1. monoclinic HfAu5 (C2/m, monoclinic): DFT (LDA) (remark: doubtful: it includes the strain energy of another functional's geometry) formation energy -0.31 eV per atom